HfSiO4 in I41/amd, Ge_{Hf} center, charge +1, spin 1/2, about C1 symmetry, nucleus: O with 1 Si at 1.64 Å and 2 Hf at 2.15 to 2.24 Å, 2.53 Å from the atom with the most spin | HSE06 hybrid DFT | isotropic ¹⁷O hyperfine coupling a -18.1 MHz | axial ¹⁷O hyperfine coupling b (A∥ = a + 2b) -19.1 MHz | quadrupole coupling eQVzz/h of ¹⁷O 2.21 MHz | field-gradient asymmetry η 0.83 | net spin on the atom (in its Voronoi cell) 0.109 electrons | net s spin on the atom (in its PAW sphere) 0.003 electrons
o-HfO2 in Pca21, Mg_{Hf}–Sc_{Hf} complex, charge 0, spin 1/2, about C1 symmetry, nucleus: Hf with 7 O at 2.03 to 2.26 Å, 4.61 Å from the atom with the most spin | r2SCAN on HSE06 geometries (remark: a lower, rearranged state exists; the electron may be partly the host's own) | net spin on the atom (in its Voronoi cell) 0.001 electrons